According to SevenNet-l3i5 (machine-learned potential), Ru4Ni5 intermetallic (I4/mmm, tetragonal) (in the Ru4Ir5 lattice) has a bulk elastic modulus of 95 GPa. According to MACE-MPA-0 (machine-learned potential), K2MgCoH6 (P-3m1) has a bulk elastic modulus of 28 GPa. According to PET-OMat-S (machine-learned potential), tungsten germanide (W7Ge) (I4/mmm, tetragonal) has a bulk elastic modulus of 270 GPa. At the PET-OMAD-S (machine-learned potential) level, Li2CdTl intermetallic (F-43m, cubic) shows a bulk elastic modulus of 38 GPa. According to hybrid DFT (HSE06), CdAl2Te4 (P-42m) (on the lattice of ZnAl2Te4) has a bulk elastic modulus of 43 GPa. According to DFT (r2SCAN), zirconium titanium germanide (Zr2TiGe6) (C222, orthorhombic) has a bulk elastic modulus of 121 GPa. At the DFT (r2SCAN) level, zirconium niobium tungsten carbide (ZrNb2WC4) (R3m, rhombohedral) shows a bulk elastic modulus of 307 GPa. According to MEAM (force field), CrFe2Ni9 intermetallic (P4/mmm, tetragonal) has a bulk elastic modulus of 185 GPa.